First-principles data

AlGaSe$_5$Sr$_2$ (Cmc2$_1$)
functional: r2SCAN+rVV10
field gradient Vzz (Ga): 3.80 ×10²¹ V/m²
field gradient's asymmetry (Ga): 0.76
quadrupole coupling size (Ga): 15.7 MHz
highest NQR line (Ga): 8.59 MHz
field gradient Vzz (Al): 0.71 ×10²¹ V/m²
field gradient's asymmetry (Al): 0.60

S$_2$Se$_3$ (Cc)
functional: r2SCAN+rVV10
mean electron mass: 1.10 electron masses